Crystal  Space group  Method  Remark  Mixing enthalpy with respect to P4/nmm LiSrAs and P4/nmm AgSrAs [meV/atom]
LiAgSr2As2  P-4m2  AM05  doubtful: it includes the strain energy of another functional's geometry  -19.23
LiAg3Sr4As4  I-42m  PBE0  doubtful: it includes the strain energy of another functional's geometry  -6.107